DFT results

| Crystal | Symmetry | System | Theory | Remark | Single-grain lattice thermal conductivity κ<sub>l</sub> (a axis, 100 nm grain) [W/(m·K)] | Intragranular κ<sub>lat</sub> along the b axis (grain size 100 nm) [W/(m·K)] | Lattice contribution to the thermal conductivity along c within one grain of size 100 nm [W/(m·K)] |
|---|---|---|---|---|---|---|---|
| M-ErTaO<sub>4</sub> | - | 600 K | DFT (r2SCAN) | - | 3.2 | 2.1 | 3.1 |
| MgInAlS4 | I-4 | at 300 K | DFT (r2SCAN) | - | 3.3 | 3.3 | 4.3 |
| In4Sn3O12 | P1 | at 600 K | DFT (r2SCAN) | - | 1.8 | 1.7 | 1.7 |
| ZnGaAlTe<sub>4</sub> | I-4, No. 82 | 600 K | r2SCAN+rVV10 | - | 1.7 | 1.7 | 1.9 |
| SrMnPF | P4/nmm, No. 129 | 300 K | DFT (r2SCAN) | - | 6.7 | 6.7 | 2.7 |
| Rb<sub>2</sub>P<sub>2</sub>S<sub>6</sub> | Immm, No. 71 | 300 K | r2SCAN+rVV10 | - | 1.1 | 0.41 | 0.65 |
| CuRhSnS<sub>4</sub> | Imma, No. 74 | 600 K | DFT (r2SCAN) | - | 2.4 | 2.1 | 2.1 |
| Mg2MoO4(SeO3) | P21 | at 600 K | DFT (r2SCAN) | - | 1.3 | 1.1 | 1.2 |
| Na<sub>6</sub>BeS<sub>4</sub> | P6<sub>3</sub>mc, No. 186 | 300 K | DFT (r2SCAN) | - | 1.6 | 1.6 | 1.7 |
| h-MnInO<sub>3</sub> | P6<sub>3</sub>cm, No. 185 | 600 K | r2SCAN+U | - | 2.3 | 2.3 | 2.8 |
| Mg<sub>2</sub>Mn<sub>2</sub>Ta<sub>2</sub>O<sub>9</sub> | P-3c1, No. 165 | 300 K | r2SCAN+U | - | 3.7 | 3.7 | 3.1 |
| Al<sub>2</sub>SbTe<sub>4</sub> | P4/nnc, No. 126 | 300 K | r2SCAN+rVV10 | - | 0.87 | 0.87 | 1.5 |
| Ba<sub>4</sub>Mn<sub>2</sub>O<sub>7</sub> | Cmce, No. 64 | 300 K | r2SCAN+U | - | 2.5 | 3.4 | 3.3 |
| Ba<sub>2</sub>SrTe<sub>3</sub> | P-3m1, No. 164 | 300 K | r2SCAN+rVV10 | - | 4.6 | 4.6 | 4.5 |
| Sr<sub>5</sub>Co<sub>2</sub>N<sub>4</sub> | P4/ncc, No. 130 | 300 K | DFT (r2SCAN) | - | 1.5 | 1.5 | 1.8 |
| Y<sub>3</sub>C<sub>4</sub> | P4/mnc, No. 128 | 300 K | DFT (r2SCAN) | metallic, and in good metals electrons carry most of the heat; the lattice part leaves out scattering by electrons, so may be too high | 2.8 | 2.8 | 1.8 |
| Sr<sub>2</sub>SiTe<sub>2</sub>S<sub>2</sub> | P2<sub>1</sub>/m, No. 11 | 600 K | r2SCAN+rVV10 | - | 0.49 | 0.58 | 0.51 |
| RhSbSe<sub>4</sub> | C2/m, No. 12 | 600 K | r2SCAN+rVV10 | - | 0.74 | 7.7 | 6.6 |
| MnRuSe<sub>2</sub> | P-4m2, No. 115 | 300 K | r2SCAN+rVV10 | metallic, and in good metals electrons carry most of the heat; the lattice part leaves out scattering by electrons, so may be too high | 7.7 | 7.7 | 0.96 |
| BaAg<sub>2</sub>SnSe<sub>2</sub>S<sub>2</sub> | C2, No. 5 | 300 K | r2SCAN+rVV10 | - | 0.48 | 0.43 | 0.65 |
| Lu4Zr3O12 | P-1 | at 600 K | DFT (r2SCAN) | - | 2.0 | 2.4 | 2.0 |
| Au2Se | P4/nmm | at 300 K | r2SCAN+rVV10 | - | 1.6 | 1.6 | 0.41 |
| Cs<sub>2</sub>SrCd<sub>2</sub>Te<sub>4</sub> | C2/m, No. 12 | 300 K | r2SCAN+rVV10 | - | 0.56 | 0.97 | 0.48 |
| SrMn(PO<sub>4</sub>)<sub>2</sub> | P-3, No. 147 | 300 K | r2SCAN+U | - | 3.0 | 3.0 | 1.5 |
| NiMn<sub>2</sub>O<sub>4</sub> | Imma, No. 74 | 300 K | r2SCAN+U | - | 13 | 9.2 | 9.2 |
| Sr<sub>2</sub>SiTe<sub>2</sub>Se<sub>2</sub> | P2<sub>1</sub>/m, No. 11 | 300 K | r2SCAN+rVV10 | - | 0.45 | 0.57 | 0.56 |
| Ba<sub>3</sub>Sc<sub>2</sub>H<sub>2</sub>O<sub>5</sub> | I4/mmm, No. 139 | 600 K | DFT (r2SCAN) | - | 2.9 | 2.9 | 0.98 |
| Nd2SiO5 | P21/c | at 600 K | DFT (r2SCAN) | - | 1.7 | 1.6 | 1.9 |
| Sr<sub>2</sub>TiIrO<sub>6</sub> | C2/m, No. 12 | 600 K | DFT (r2SCAN) | metallic, and in good metals electrons carry most of the heat; the lattice part leaves out scattering by electrons, so may be too high | 2.1 | 2.3 | 2.2 |
| wurtzite GaSb | - | 300 K | r2SCAN+rVV10 | - | 10 | 10 | 9.1 |
| Ca5TaN5 | Pbcm | at 600 K | DFT (r2SCAN) | - | 1.9 | 1.8 | 2.4 |
| Nd2Be2SiO7 | P-421m | at 600 K | DFT (r2SCAN) | - | 3.5 | 3.5 | 2.6 |